Calculated properties

When a neutral tantalum-on-antimony antisite defect (Ta(Sb)) in Ta2NbSb in P42/mmc (pure-element reservoirs, 32-atom supercell) is calculated with PET-OMat-S (machine-learned potential), the defect formation energy is 0.40 eV. We ran r2SCAN+SOC on a (1 0 0)-oriented surface of Ta2MoSi2 in P4/mbm (9.8 Å thick film) and found that its surface energy σ is 2.53 J m⁻². When a (1 1 0)-oriented surface of TaPd in P4/nmm (9.3 Å thick film) is calculated with DFT (r2SCAN), the work function φ is 4.56 eV. When a substitutional yttrium impurity at the barium site (Y(Ba)) in BaCaO2 in Pnma (1 of 8 replaced) is calculated with r2SCAN+D3(BJ) (remark: doubtful: it includes the strain energy of another functional's geometry), the ΔE_sub is 0.46 eV. When the (010) surface of Ca2Zn3In in Cm (9.1 Å film) is calculated with DFT (PBEsol), the work function φ is 3.69 eV. We ran hybrid DFT (HSE06) on a substitutional aluminum impurity at the boron site (Al(B)) in Mg2Rh5GaB2 in P4/mbm (1 of 8 replaced) and found that its ΔE_sub is 0.80 eV. When a neutral zinc-on-tellurium antisite defect (Zn(Te)) (site 6 of 7) in CdZn7SeTe7 in Pm (pure-element reservoirs, 32-atom supercell) is calculated with DFT (r2SCAN), the defect formation energy is 3.18 eV. When an isolated sheet of InGa5Te4S2 in Cm (3 layers thick) is calculated with HISS, the calculated lowest direct bandgap is 2.021 eV and the directionally averaged hole effective mass (harmonic mean) is 2.803 m₀. We ran vdW-DF2 on a neutral Al vacancy (site 2 of 4) in Ga2Al2TeSe3 in P3m1 (48-atom cell, from the pure elements) (remark: doubtful: it includes the strain energy of another functional's geometry) and found that its defect formation energy is 2.83 eV. When a (1 0 0)-oriented surface of NbRuNiAl in I-4m2 (6.0 Å thick film) is calculated with r2SCAN+rVV10, the mean density of states in a window of roughly ±0.2 eV centred on E_F is 0.749 states/eV per atom. When Ba2SrCaSe3S in P1 is calculated with hybrid DFT (HSE06), the directionally averaged hole effective mass (harmonic mean) is 0.484 m₀. When a neutral vacancy on the titanium sublattice (V(Ti)) in ZrTiSi2Se2 in P4mm (pure-element reservoirs, 48-atom supercell) is calculated with MACE-MPA-0 (machine-learned potential) (remark: doubtful: it relaxed to a cell whose proportions differ from the given one's by over 8%), the defect formation energy is 3.00 eV. We ran rVV10 on an isolated sheet of W2SeTe3 in Cm (2 layers thick) (remark: doubtful) and found that its EA is 3.69 eV. We ran r2SCAN+rVV10+SOC on Ga substituting for Al (next to 2 Co and 6 Ru) in Ru2CoAl3 in Fmmm (1 in 12) and found that its ΔE_sub is 0.68 eV. When a (10-10)-oriented surface of SiSn in P-3m1 (3.7 Å thick hydrogen-passivated film) is calculated with hybrid DFT (HSE06), the ionization potential is 5.28 eV. We ran HISS on a (1 1 0)-oriented surface of Y4AgIn in P4/mmm (7.5 Å thick film) and found that its work function φ is 3.08 eV. We ran LAK on a neutral vacancy on the vanadium sublattice (v(V)) in NbVW2 in F-43m (pure-element reservoirs, 32-atom supercell) (remark: doubtful: it includes the strain energy of another functional's geometry) and found that its defect formation energy is 2.91 eV. We ran DFT (LDA) on a (1 1 0)-oriented surface of InNiGe in F-43m (8.4 Å thick film) (remark: doubtful: it includes the strain energy of another functional's geometry) and found that its surface energy σ is 1.23 J m⁻². We ran SOGGA on a (0 0 1)-oriented surface of Zr2CoGe in P21/m (20.6 Å thick film) and found that its work function φ is 2.91 eV. When NbW2Mo in Fm-3m is calculated with r2SCAN+SOC, the mean density of states in a window of roughly ±0.2 eV centred on E_F is 0.384 states/eV per atom and the Fermi-surface average of v_F is 7.704 10⁵ m/s. When a substitutional gallium impurity at the aluminum site (Ga(Al)) in Zr3RhCu2Al3 in P-62m (x_Ga = 16.7%) is calculated with hybrid DFT (HSE06), the mean density of states in a window of roughly ±0.4 eV centred on E_F is 0.549 states/eV per atom. When the (010) surface of Pd2InSb in P21/c (9.4 Å film) is calculated with DFT (PBEsol) (remark: doubtful: this method may have relaxed the cell to another structure than the given one), the surface energy σ is 1.04 J m⁻². We ran hybrid DFT (HSE06) on TiNbO4 in Pmma and found that its total magnetic moment per atom is 0.17 μB/atom. When In6GaP3Sb4 in Cm is calculated with PET-MAD-S 1.6+D3(BJ) (machine-learned potential), the bulk modulus is 52 GPa.